Relaxed structures from a DFT study of these cases:
- bis(diethylamino)silane adsorbed on a full inhibitor layer of butanethiol (bound by BuSH → C4H9S* + ½ H2; 5.7 per nm²) on bare Ru(0001)
- the reaction SiH2(NEt2)2 → C8H21N2Si* + H* (by C-H scission; SiH2(NEt2)2 = bis(diethylamino)silane) at a full inhibitor layer of butanethiol (bound by BuSH → C4H9S* + ½ H2; 5.7 per nm²) on bare Ru(0001)
- the reaction SiH2(NEt2)2 → SiH(NEt2)2* + H* (SiH2(NEt2)2 = bis(diethylamino)silane) at a full inhibitor layer of butanethiol (bound by BuSH → C4H9S* + ½ H2; 5.7 per nm²) on bare Ru(0001)
- the reaction [C4H9S]* + SiH2(NEt2)2 → NEt2* + [C4H9S]SiH2(NEt2) (SiH2(NEt2)2 = bis(diethylamino)silane) at a full inhibitor layer of butanethiol (bound by BuSH → C4H9S* + ½ H2; 5.7 per nm²) on bare Ru(0001)
- bis(diethylamino)silane adsorbed on a full inhibitor layer of butanethiol (bound by BuSH → C4H9S* + ½ H2; 5.7 per nm²), less one molecule per cell, on bare Ru(0001)
- the reaction SiH2(NEt2)2 → SiH(NEt2)2* + H* (SiH2(NEt2)2 = bis(diethylamino)silane) at a full inhibitor layer of butanethiol (bound by BuSH → C4H9S* + ½ H2; 5.7 per nm²), less one molecule per cell, on bare Ru(0001)
- the reaction SiH2(NEt2)2 → C8H21N2Si* + H* (by C-H scission; SiH2(NEt2)2 = bis(diethylamino)silane) at a full inhibitor layer of butanethiol (bound by BuSH → C4H9S* + ½ H2; 5.7 per nm²), less one molecule per cell, on bare Ru(0001)
- the reaction [C4H9S]* + SiH2(NEt2)2 → NEt2* + [C4H9S]SiH2(NEt2) (SiH2(NEt2)2 = bis(diethylamino)silane) at a full inhibitor layer of butanethiol (bound by BuSH → C4H9S* + ½ H2; 5.7 per nm²), less one molecule per cell, on bare Ru(0001)

They can include metastable forms and reference structures, such as a clean host or a free molecule. Learned potentials proposed many of the starting structures, and made any amorphous part.

A slab (C44H103N2Ru100S9Si), relaxed in r2SCAN+rVV10 with the first 50 atoms held:
259
Lattice="13.485 0 0 -6.7425 11.6784 0 0 0 32.5" pbc="T T F"
Ru 0 1.557 6
Ru 2.697 1.557 6
Ru 5.394 1.557 6
Ru 8.091 1.557 6
Ru 10.788 1.557 6
Ru -1.349 3.893 6
Ru 1.348 3.893 6
Ru 4.045 3.893 6
Ru 6.742 3.893 6
Ru 9.439 3.893 6
Ru -2.697 6.229 6
Ru 0 6.229 6
Ru 2.697 6.229 6
Ru 5.394 6.229 6
Ru 8.091 6.229 6
Ru -4.046 8.564 6
Ru -1.349 8.564 6
Ru 1.348 8.564 6
Ru 4.045 8.564 6
Ru 6.742 8.564 6
Ru -5.394 10.9 6
Ru -2.697 10.9 6
Ru 0 10.9 6
Ru 2.697 10.9 6
Ru 5.394 10.9 6
Ru 1.348 0.779 8.126
Ru 4.045 0.779 8.126
Ru 6.742 0.779 8.126
Ru 9.439 0.779 8.126
Ru 12.136 0.779 8.126
Ru 0 3.114 8.126
Ru 2.697 3.114 8.126
Ru 5.394 3.114 8.126
Ru 8.091 3.114 8.126
Ru 10.788 3.114 8.126
Ru -1.349 5.45 8.126
Ru 1.348 5.45 8.126
Ru 4.045 5.45 8.126
Ru 6.742 5.45 8.126
Ru 9.439 5.45 8.126
Ru -2.697 7.786 8.126
Ru 0 7.786 8.126
Ru 2.697 7.786 8.126
Ru 5.394 7.786 8.126
Ru 8.091 7.786 8.126
Ru -4.046 10.121 8.126
Ru -1.349 10.121 8.126
Ru 1.348 10.121 8.126
Ru 4.045 10.121 8.126
Ru 6.742 10.121 8.126
Ru 0 1.545 10.239
Ru 2.697 1.562 10.21
Ru 10.782 1.558 10.238
Ru -1.366 3.891 10.232
Ru 1.343 3.904 10.227
Ru 4.049 3.898 10.226
Ru 6.741 3.895 10.247
Ru 9.444 3.889 10.249
Ru -2.702 6.229 10.231
Ru 0.003 6.217 10.24
Ru 2.694 6.227 10.233
Ru 5.399 6.225 10.232
Ru -4.061 8.573 10.234
Ru -1.343 8.561 10.212
Ru 1.355 8.565 10.243
Ru -5.395 10.897 10.231
Ru 2.704 10.898 10.247
Ru 5.415 1.545 10.274
Ru 8.067 1.539 10.262
Ru 8.079 6.234 10.25
Ru 4.042 8.565 10.251
Ru 6.732 8.578 10.254
Ru -2.687 10.902 10.271
Ru 0.007 10.915 10.27
Ru 5.412 10.889 10.283
Ru 1.35 0.793 12.276
Ru 3.998 0.817 12.339
Ru 9.419 0.766 12.303
Ru 12.129 0.802 12.304
Ru 0.018 3.109 12.29
Ru 2.718 3.087 12.255
Ru 8.047 3.121 12.303
Ru 10.776 3.109 12.302
Ru 5.366 3.166 12.325
Ru 6.767 5.437 12.334
Ru -1.37 5.461 12.303
Ru 4.038 5.468 12.287
Ru 9.433 5.457 12.308
Ru -2.689 7.776 12.263
Ru -0.008 7.798 12.28
Ru 2.703 7.768 12.329
Ru 5.428 7.796 12.308
Ru 8.116 7.788 12.313
Ru -4.024 10.116 12.311
Ru -1.338 10.083 12.339
Ru 1.373 10.095 12.329
Ru 4.026 10.094 12.324
Ru 1.303 5.42 12.36
Ru 6.777 0.795 12.523
Ru 6.728 10.169 12.561
H -1.42 11.654 13.274
S 10.731 1.564 14.02
S 3.973 2.443 14.103
S -0.212 4.593 14.07
S 8.097 4.613 14.114
S -3.963 8.35 14.052
S 0.171 9.184 14.077
S 2.992 6.307 14.176
S 5.416 9.153 14.183
S -5.568 11.382 14.253
C 6.961 0.905 14.761
H 7.948 0.457 14.88
H 7.048 1.98 14.938
H 0.057 1.549 15.328
H 2.685 4.016 15.334
H 4.93 6.956 15.449
H 4.961 0.721 15.521
H 2.023 2.385 15.454
C 2.935 2.976 15.541
H -3.239 6.638 15.541
H -0.909 10.894 15.525
H 12.682 0.034 15.587
C 0.184 0.498 15.596
H 4.602 5.226 15.568
C 4.156 6.218 15.628
H 1.226 7.729 15.617
C 5.946 0.286 15.728
H 6.461 4.078 15.745
H 1.198 5.401 15.739
H 6.825 5.803 15.741
C -3.932 7.473 15.657
C 0.809 8.729 15.747
H 7.296 9.441 15.673
C 10.342 1.494 15.816
C 7.274 4.809 15.766
C 0.222 4.92 15.82
H 8.547 7.075 15.779
H 6.626 7.814 15.771
C 6.37 8.875 15.77
H 2.765 9.625 15.752
H 9.253 1.552 15.851
H -0.95 6.705 16.098
H 1.45 10.738 16.078
H 10.639 0.497 16.151
H 10.619 3.563 16.249
H 0.356 3.939 16.284
C 1.813 9.732 16.285
H -0.073 8.679 16.387
H -1.423 2.602 16.473
C 10.98 2.601 16.628
C -0.71 5.788 16.645
H -2.519 8.678 16.72
H -4.137 9.334 16.707
H -1.654 5.273 16.836
C -3.572 8.4 16.793
C 0.907 0.298 16.92
H 1.876 0.802 16.894
C 3.628 2.801 16.873
H 4.537 3.413 16.889
H 9.055 5.258 16.899
H 2.539 5.748 16.91
C 3.383 6.434 16.908
H 2.949 7.432 16.881
H 5.301 10.317 16.928
H 3.957 1.765 16.997
C 8.159 4.639 16.989
H 4.621 8.716 17.008
C 5.568 9.261 16.995
H -5.594 10.919 17.043
H 7.852 1.698 17.13
H 8.498 3.607 17.052
N 6.234 0.414 17.206
H 6.316 2.517 17.21
C 6.865 1.651 17.603
H 0.926 6.671 17.689
H -1.18 9.723 17.694
C 1.979 9.618 17.799
C 0.032 6.103 17.948
H -0.144 1.837 17.984
H 1.825 2.594 18.019
H 2.424 4.221 17.956
H 3.674 10.936 18.027
H -2.96 11.324 17.954
H 8.856 0.062 18.123
H 12.6 0.266 18.082
C 0.082 0.775 18.108
C 10.67 2.451 18.118
C 2.742 3.185 18.051
H 6.931 6.009 18.077
H 8.576 7.358 18.062
C -3.881 7.719 18.117
H 2.54 8.724 18.074
C 7.376 5.025 18.245
H 4.608 5.23 18.177
C 4.161 6.225 18.198
H -3.256 6.825 18.203
H 4.996 6.922 18.241
H 0.985 9.487 18.233
Si -1.504 11.078 18.191
H 9.587 2.439 18.267
H 6.528 4.343 18.347
H 6.634 7.948 18.315
C 6.337 8.999 18.288
H 7.274 9.556 18.269
H 0.394 5.16 18.376
C 2.655 10.837 18.398
H 11.015 1.475 18.463
H -1.071 7.834 18.629
H -2.593 4.522 18.705
H -1.112 3.581 18.849
C 11.288 3.542 18.975
C -0.708 6.882 19.018
C 7.039 1.805 19.099
H 7.645 2.679 19.31
H -4.329 9.49 19.277
C 3.447 2.971 19.379
H -1.558 6.335 19.429
C -3.727 8.582 19.355
C 0.729 0.558 19.467
H 7.546 0.944 19.531
H 3.799 1.942 19.451
H 4.321 3.619 19.479
H 2.509 5.642 19.497
C 3.32 6.371 19.464
H 2.863 7.36 19.537
H -2.696 8.9 19.505
H 2.711 10.786 19.489
H 1.659 1.118 19.554
H 6.087 1.925 19.611
C 8.155 5.059 19.556
H 8.879 5.87 19.577
H 4.624 8.784 19.605
C 5.568 9.33 19.56
H 5.334 10.393 19.624
H -5.782 11.185 19.641
H 8.71 4.139 19.735
H -0.027 7.102 19.843
H 0.5 10.211 19.903
N -1.39 11.062 19.916
H 11.082 3.384 20.036
H 3.411 0.074 20.143
H 2.792 3.163 20.232
H 0.068 0.889 20.272
H -4.046 8.048 20.254
H 7.472 5.199 20.398
H 3.933 6.225 20.357
H 6.152 9.065 20.445
C -0.225 10.564 20.636
C -2.517 11.406 20.777
H -1.086 8.634 21.147
H 0.272 11.381 21.18
H -2.899 10.501 21.272
H 4.909 1.697 21.424
C -0.522 9.437 21.621
C 4.53 0.768 21.85
H 0.417 9.021 21.993
H 3.618 0.998 22.405
H -1.09 9.785 22.485
H 5.268 0.406 22.568

A slab (C44H103N2Ru100S9Si), relaxed in r2SCAN+rVV10 with the first 50 atoms held:
259
Lattice="13.485 0 0 -6.7425 11.6784 0 0 0 32.5" pbc="T T F"
Ru 0 1.557 6
Ru 2.697 1.557 6
Ru 5.394 1.557 6
Ru 8.091 1.557 6
Ru 10.788 1.557 6
Ru -1.349 3.893 6
Ru 1.348 3.893 6
Ru 4.045 3.893 6
Ru 6.742 3.893 6
Ru 9.439 3.893 6
Ru -2.697 6.229 6
Ru 0 6.229 6
Ru 2.697 6.229 6
Ru 5.394 6.229 6
Ru 8.091 6.229 6
Ru -4.046 8.564 6
Ru -1.349 8.564 6
Ru 1.348 8.564 6
Ru 4.045 8.564 6
Ru 6.742 8.564 6
Ru -5.394 10.9 6
Ru -2.697 10.9 6
Ru 0 10.9 6
Ru 2.697 10.9 6
Ru 5.394 10.9 6
Ru 1.348 0.779 8.126
Ru 4.045 0.779 8.126
Ru 6.742 0.779 8.126
Ru 9.439 0.779 8.126
Ru 12.136 0.779 8.126
Ru 0 3.114 8.126
Ru 2.697 3.114 8.126
Ru 5.394 3.114 8.126
Ru 8.091 3.114 8.126
Ru 10.788 3.114 8.126
Ru -1.349 5.45 8.126
Ru 1.348 5.45 8.126
Ru 4.045 5.45 8.126
Ru 6.742 5.45 8.126
Ru 9.439 5.45 8.126
Ru -2.697 7.786 8.126
Ru 0 7.786 8.126
Ru 2.697 7.786 8.126
Ru 5.394 7.786 8.126
Ru 8.091 7.786 8.126
Ru -4.046 10.121 8.126
Ru -1.349 10.121 8.126
Ru 1.348 10.121 8.126
Ru 4.045 10.121 8.126
Ru 6.742 10.121 8.126
Ru 8.064 1.546 10.249
Ru 2.696 1.559 10.23
Ru 10.782 1.564 10.237
Ru -1.358 3.895 10.244
Ru 1.338 3.898 10.227
Ru 4.045 3.897 10.224
Ru 6.744 3.89 10.242
Ru 9.444 3.895 10.247
Ru -2.695 6.232 10.23
Ru -0.004 6.218 10.235
Ru 2.704 6.232 10.23
Ru 5.409 6.225 10.232
Ru 8.091 6.232 10.243
Ru -4.059 8.573 10.233
Ru -1.348 8.564 10.224
Ru 1.351 8.567 10.232
Ru 4.041 8.562 10.247
Ru 6.734 8.581 10.248
Ru -5.397 10.9 10.248
Ru 2.701 10.898 10.235
Ru 5.415 1.544 10.268
Ru 0.008 1.556 10.256
Ru -2.698 10.902 10.272
Ru 0.005 10.922 10.264
Ru 5.416 10.89 10.277
Ru 1.335 0.804 12.31
Ru 9.401 0.754 12.285
Ru 12.124 0.792 12.301
Ru 2.704 3.1 12.255
Ru 8.055 3.142 12.302
Ru 10.77 3.089 12.309
Ru 0.02 3.152 12.332
Ru 5.373 3.164 12.314
Ru 1.358 5.445 12.293
Ru 9.402 5.429 12.32
Ru -1.339 5.45 12.32
Ru 4.066 5.474 12.285
Ru 6.734 5.46 12.277
Ru -2.68 7.746 12.279
Ru -0.015 7.782 12.272
Ru 2.702 7.783 12.31
Ru 5.431 7.794 12.306
Ru 8.101 7.76 12.309
Ru 1.361 10.099 12.315
Ru 4.023 10.107 12.314
Ru 4.022 0.844 12.363
Ru -4.046 10.097 12.352
Ru -1.312 10.105 12.355
Ru 6.74 0.79 12.456
Ru 6.72 10.164 12.573
H -2.644 10.971 13.294
S 10.693 1.474 14.02
S -3.995 8.321 14.03
S 0.132 9.197 14.037
S 3.937 2.468 14.111
S 2.871 6.268 14.09
S -0.928 4.237 14.242
S 5.348 9.147 14.163
S 8.659 4.268 14.269
S -5.646 11.391 14.303
C 6.778 0.848 14.681
H 7.772 0.419 14.823
H 6.85 1.924 14.85
H 6.987 5.841 15.128
H 2.438 3.877 15.315
H 6.485 4.158 15.292
H 0.76 5.619 15.288
H -0.101 1.512 15.391
H 1.965 2.182 15.399
C 7.329 4.842 15.42
H 4.779 0.635 15.451
C 2.799 2.871 15.528
H 4.662 6.869 15.543
H -1.052 10.835 15.512
C 0.036 0.454 15.626
H 4.337 5.135 15.627
H -3.463 6.633 15.6
H 5.804 11.65 15.563
C 5.777 0.236 15.665
C -0.049 4.994 15.667
C 3.879 6.124 15.662
C -4.083 7.529 15.672
H 1.007 7.759 15.673
H 2.584 9.673 15.744
H 9.146 1.424 15.79
C 10.237 1.411 15.809
H 8.364 7.223 15.778
H 6.412 7.769 15.804
C 0.631 8.779 15.752
C 6.193 8.838 15.802
H 7.138 9.38 15.763
H -1.279 6.702 16.104
H 1.273 10.769 16.145
H 10.56 0.426 16.153
H 0.389 4.146 16.205
H 10.397 3.484 16.252
H -0.287 8.779 16.343
C 1.645 9.758 16.307
H 11.866 2.598 16.581
C -0.972 5.773 16.595
C 10.778 2.544 16.66
H -4.149 9.432 16.662
C 7.861 4.806 16.849
H -1.884 5.2 16.789
H 2.185 5.634 16.833
H 2.556 7.329 16.795
C -3.682 8.45 16.798
H -2.604 8.621 16.776
H 6.132 2.539 16.94
C 3.451 2.765 16.888
H 4.315 3.436 16.931
H 8.734 5.453 16.94
C 3.008 6.343 16.879
H 4.381 8.691 16.941
H 5.083 10.287 16.921
C 0.703 0.229 16.975
H 1.69 0.7 16.985
H 3.841 1.755 17.042
H 7.68 1.752 17
C 5.333 9.226 16.989
N 6.075 0.449 17.133
H 8.211 3.796 17.07
H -5.839 10.842 17.109
C 6.676 1.728 17.439
H 6.3 6.122 17.462
H 0.651 6.645 17.68
H -1.305 9.772 17.718
H 6 4.449 17.806
C 6.779 5.214 17.837
C 1.868 9.591 17.81
H 2.124 4.129 17.9
C -0.239 6.06 17.905
H -0.339 1.801 18.012
H 1.613 2.473 17.959
C 2.493 3.112 18.023
H 8.298 7.594 18.005
H 2.523 8.746 18.019
H 3.437 11.054 17.992
H -3.097 11.365 17.962
H 12.362 0.25 18.091
C -0.143 0.732 18.139
C 10.364 2.401 18.124
C -4.13 7.837 18.117
H 8.562 0.023 18.223
H 9.28 2.291 18.183
C 3.707 6.216 18.23
Si -1.635 11.142 18.175
H 0.123 5.106 18.307
H 4.202 5.248 18.279
H -3.621 6.88 18.261
H 4.504 6.956 18.294
C 6.032 8.936 18.317
H 0.908 9.35 18.281
H 6.989 9.459 18.339
H 6.283 7.874 18.356
C 2.461 10.845 18.425
H 10.774 1.479 18.541
H 10.34 4.506 18.622
H -1.338 7.775 18.629
C 6.787 2.032 18.918
C 10.795 3.58 18.98
H -1.605 3.715 18.954
C -1.009 6.796 18.983
H 7.353 2.948 19.058
H -4.442 9.676 19.215
C 7.215 5.427 19.286
H -1.886 6.244 19.323
C -3.947 8.711 19.345
H 5.81 2.163 19.382
C 3.137 2.956 19.389
C 2.798 6.362 19.448
H 7.653 6.412 19.444
C 0.472 0.499 19.511
H 7.308 1.24 19.454
H 3.533 1.948 19.501
H 3.972 3.647 19.524
H 2.048 5.573 19.491
H 2.266 7.315 19.455
H -2.896 8.918 19.545
H 2.599 10.757 19.505
H 1.431 1.009 19.601
H 7.966 4.699 19.598
H 4.271 8.782 19.585
C 5.234 9.294 19.564
H 5.04 10.365 19.625
H -6.098 11.116 19.701
H 0.46 10.49 19.811
H -0.365 6.959 19.851
N -1.479 11.196 19.893
H 10.5 3.445 20.024
H 6.364 5.334 19.966
H 3.293 0.093 20.178
H 2.427 3.131 20.201
H -4.368 8.234 20.235
H -0.18 0.875 20.304
H 3.388 6.306 20.366
H 5.785 9.005 20.462
C -0.266 10.765 20.572
C -2.596 11.476 20.787
H -0.962 8.762 21.024
H 0.185 11.602 21.129
H -2.91 10.555 21.3
H 4.775 1.795 21.391
C -0.455 9.588 21.524
C 4.433 0.862 21.841
H 0.519 9.234 21.87
H 3.525 1.071 22.411
H -1.038 9.86 22.405
H 5.196 0.533 22.549

A slab (C36H81Ru100S9), relaxed in r2SCAN+rVV10 with the first 50 atoms held:
226
Lattice="13.485 0 0 -6.7425 11.6784 0 0 0 27.5" pbc="T T F"
Ru 0 1.557 6
Ru 2.697 1.557 6
Ru 5.394 1.557 6
Ru 8.091 1.557 6
Ru 10.788 1.557 6
Ru -1.349 3.893 6
Ru 1.348 3.893 6
Ru 4.045 3.893 6
Ru 6.742 3.893 6
Ru 9.439 3.893 6
Ru -2.697 6.229 6
Ru 0 6.229 6
Ru 2.697 6.229 6
Ru 5.394 6.229 6
Ru 8.091 6.229 6
Ru -4.046 8.564 6
Ru -1.349 8.564 6
Ru 1.348 8.564 6
Ru 4.045 8.564 6
Ru 6.742 8.564 6
Ru -5.394 10.9 6
Ru -2.697 10.9 6
Ru 0 10.9 6
Ru 2.697 10.9 6
Ru 5.394 10.9 6
Ru 1.348 0.779 8.126
Ru 4.045 0.779 8.126
Ru 6.742 0.779 8.126
Ru 9.439 0.779 8.126
Ru 12.136 0.779 8.126
Ru 0 3.114 8.126
Ru 2.697 3.114 8.126
Ru 5.394 3.114 8.126
Ru 8.091 3.114 8.126
Ru 10.788 3.114 8.126
Ru -1.349 5.45 8.126
Ru 1.348 5.45 8.126
Ru 4.045 5.45 8.126
Ru 6.742 5.45 8.126
Ru 9.439 5.45 8.126
Ru -2.697 7.786 8.126
Ru 0 7.786 8.126
Ru 2.697 7.786 8.126
Ru 5.394 7.786 8.126
Ru 8.091 7.786 8.126
Ru -4.046 10.121 8.126
Ru -1.349 10.121 8.126
Ru 1.348 10.121 8.126
Ru 4.045 10.121 8.126
Ru 6.742 10.121 8.126
Ru 2.697 1.562 10.235
Ru 5.402 1.553 10.248
Ru 8.071 1.554 10.231
Ru 10.779 1.567 10.24
Ru -1.353 3.897 10.247
Ru 1.35 3.891 10.246
Ru 4.046 3.894 10.239
Ru 6.747 3.894 10.243
Ru 9.449 3.89 10.247
Ru -2.689 6.233 10.228
Ru 2.704 6.228 10.237
Ru 5.404 6.222 10.244
Ru 8.088 6.233 10.245
Ru -4.059 8.573 10.242
Ru -1.348 8.563 10.241
Ru 1.35 8.566 10.245
Ru 4.039 8.564 10.25
Ru -5.399 10.901 10.245
Ru -2.706 10.895 10.249
Ru 2.697 10.895 10.231
Ru 0.007 1.556 10.262
Ru -0.004 6.224 10.258
Ru 6.737 8.582 10.261
Ru 0.001 10.904 10.254
Ru 5.409 10.892 10.284
Ru 1.346 0.797 12.317
Ru 4.038 0.777 12.303
Ru 6.76 0.792 12.294
Ru 9.376 0.758 12.287
Ru 12.122 0.794 12.305
Ru 0.027 3.142 12.334
Ru 2.725 3.069 12.301
Ru 5.379 3.139 12.321
Ru 8.04 3.131 12.322
Ru 10.764 3.086 12.324
Ru -1.347 5.444 12.327
Ru 1.359 5.438 12.303
Ru 6.75 5.448 12.284
Ru 9.409 5.446 12.303
Ru 4.062 5.468 12.305
Ru -2.681 7.748 12.296
Ru -0.008 7.784 12.313
Ru 2.698 7.772 12.316
Ru 5.42 7.787 12.316
Ru 8.094 7.766 12.321
Ru -4.027 10.107 12.331
Ru 1.328 10.122 12.321
Ru 4.01 10.109 12.323
Ru -1.335 10.154 12.32
Ru 6.711 10.178 12.593
S 10.61 1.491 14.033
S -4.002 8.455 14.013
S 4.119 2.28 14.109
S 2.849 6.267 14.096
S 5.262 9.204 14.119
S 0.008 9.341 14.055
S -0.929 4.201 14.228
S 8.52 4.424 14.224
S -5.69 11.45 14.341
H 7.092 6.213 15.091
H 6.309 4.622 15.191
H -0.022 1.719 15.308
H 0.738 5.608 15.28
H 2.865 3.858 15.415
C 7.244 5.162 15.358
H 2.185 2.237 15.491
H 7.192 0.079 15.608
H 12.517 0.265 15.601
C 0.043 0.673 15.618
H 8.816 1.751 15.556
C 3.111 2.806 15.567
C -0.099 5.018 15.649
H 4.45 7.101 15.642
C 9.871 1.525 15.729
H 4.24 5.363 15.842
C 3.709 6.313 15.755
C -4.123 8.221 15.839
H 1.582 9.503 15.826
C 0.495 9.625 15.809
H -1.279 6.792 15.866
C 5.832 9.158 15.891
H 6.742 9.756 15.923
H -3.652 7.255 16.039
H 9.952 0.497 16.097
H 6.101 8.116 16.08
H 8.295 8.138 16.05
H -3.743 10.31 16.151
H 10.277 3.534 16.29
H 0.287 4.199 16.27
C 0.07 10.994 16.298
H -1.022 11.073 16.267
C -1.096 5.865 16.426
H 0.034 8.823 16.396
H -2.06 5.346 16.482
H 11.603 2.445 16.618
H -2.401 9.265 16.58
C -3.492 9.354 16.625
H 4.485 10.665 16.612
C 10.515 2.533 16.657
H 2.192 7.462 16.746
H 4.85 3.022 16.804
C 7.75 4.99 16.781
H 3.877 9.037 16.781
H 1.733 0.869 16.942
C 3.858 2.555 16.861
H 8.709 5.509 16.897
H 2.028 5.734 16.93
C 2.762 6.541 16.914
C 4.784 9.645 16.87
C 0.705 0.497 16.977
H 4.04 1.48 16.971
H 7.955 3.928 16.954
H -5.94 11.109 17.194
H 6.885 1.698 17.647
H 6.504 6.531 17.621
H 5.83 4.92 17.712
C 0.583 11.254 17.713
H 1.677 11.313 17.695
C 6.761 5.485 17.823
C -0.596 6.161 17.835
H 0.359 6.681 17.777
H -0.073 2.256 17.939
H 2.899 4.159 17.899
H 12.383 0.854 18.08
C -0.056 1.174 18.112
H 8.934 2.421 18.113
C 10.026 2.367 18.092
H 2.12 2.625 18.125
C 3.101 3.101 18.067
C -3.97 9.357 18.075
H -5.052 9.524 18.091
H -1.662 7.993 18.233
C 6.737 0.843 18.314
H -0.394 5.209 18.342
C 3.461 6.603 18.27
H 4.157 7.44 18.28
C 5.296 9.619 18.309
H 4.075 5.711 18.406
H 6.159 10.28 18.39
H 0.336 10.398 18.355
H 5.662 0.733 18.46
H 10.278 1.362 18.45
H -3.818 8.371 18.521
H -3.422 11.41 18.477
H 5.672 8.619 18.553
H 10.335 4.416 18.7
H -2.545 6.543 18.707
C -1.552 6.997 18.665
H -2.188 10.237 18.938
C -3.266 10.418 18.908
C 10.603 3.412 19.034
H -1.791 3.356 19.067
H 3.91 11.068 19.128
C 7.279 5.347 19.247
H 7.185 1.084 19.281
H 4.838 3.376 19.341
H 1.84 7.588 19.341
H 3.354 9.404 19.257
C 4.238 10.043 19.317
C 3.842 2.925 19.385
H 8.184 5.944 19.394
C 2.495 6.718 19.443
C 0.515 0.883 19.495
H 7.532 4.307 19.472
H 1.855 5.835 19.514
H 1.551 1.215 19.584
H 3.976 1.868 19.63
H -1.196 7.117 19.692
H -6.24 11.49 19.713
H -3.631 10.44 19.937
H 6.538 5.678 19.978
H 10.229 3.29 20.053
H 3.299 3.391 20.21
H -0.064 1.386 20.273
H 4.617 9.999 20.34
H 3.036 6.818 20.387
